Calculations on the reaction Si2H6* → SiH3SiH2* + H* on Si-terminated tetragonal MoSi2(112) precovered with 4.0 N(CH3)2 per nm² (1.24 nm² cell) with rev-vdW-DF2 (remark: the barrier may be too high, as the path starts above the reactants' lowest state; the saddle is mainly another motion than the bond's breaking) yield a Si-H separation at the saddle point for the dissociating bond of 1.53 Å, an imaginary frequency of the transition state (magnitude, rigid slab) of 109 1/cm, a Bader charge on the adsorbate in the transition state (net) of -0.05 e and a zero-point energy correction to the forward activation energy of 0.00 eV.

With rev-vdW-DF2, we obtain for cyclo[CH(SiH)CHCHCHCH]* → cyclo[CH(Si)CHCHCHCH]* + H* on the Sc/Si-terminated ScSi(010) surface (axes c < a < b) a Si-H separation at the saddle point for the dissociating bond of 2.66 Å, an imaginary frequency of the transition state (magnitude, rigid slab) of 397 1/cm, a Bader charge on the adsorbate in the transition state (net) of -1.30 e and a zero-point energy correction to the forward activation energy of -0.09 eV.

Calculations on *SiHN(CH3)2 → *SiN(CH3)2 + *H on Mo3Si(110) (Si-terminated) with rev-vdW-DF2 yield a Si-H separation at the saddle point for the dissociating bond of 2.46 Å, an imaginary frequency of the transition state (magnitude, rigid slab) of 416 1/cm, a Bader charge on the adsorbate in the transition state (net) of -0.22 e and a zero-point energy correction to the forward activation energy of -0.08 eV.

Calculations on dissociation of adsorbed SiH2CH3 into SiHCH3* and H* on Si-terminated C54 TiSi2(111) with rev-vdW-DF2 yield a Si-H separation at the saddle point for the dissociating bond of 2.02 Å, an imaginary frequency of the transition state (magnitude, rigid slab) of 53 1/cm, a Bader charge on the adsorbate in the transition state (net) of -0.35 e and a zero-point energy correction to the forward activation energy of -0.06 eV.